hexagonal Nb3VS6 (P6322, no. 182), (10-10)-oriented surface, terminated by a half-occupied layer of Nb2S4, with Nb2VS4 beneath; r2SCAN meta-GGA; surface energy: 1.66 J/m2